Simulation summary

Crystal  Space group  Case  Functional  Computed smallest direct gap [eV]
CO2  R-3c  at 2 GPa  LDA  6.589